First-principles data

Calculations on ZnMg2C3N6 in No. 12 with HSE06 (remark: doubtful: it includes the strain energy of another functional's geometry) yield an enthalpy of mixing ΔH_mix from the R-3m end members MgCN2 and ZnCN2 of 0.131 meV per atom.